First-principles data

L11 PtCo(11$\bar{2}$0) surface, 5.3 Å thick film | DFT (LDA) | net magnetic moment 1.13 μB/atom
monoclinic CrMoSiGe(001) surface (P2$_{1}$), 4.8 Å thick film | DFT (PBE) | net magnetic moment 0.36 μB/atom